Calculated properties

Compound; Space group; Functional; Optical absorption per unit volume of a small spherical particle in water between 400 and 700 nm [μm²/μm³]; Optical absorption per unit volume of a small spherical particle in water between 700 and 1350 nm [μm²/μm³]
MgZrPtGa; F-43m; r2SCAN; 14; 5.7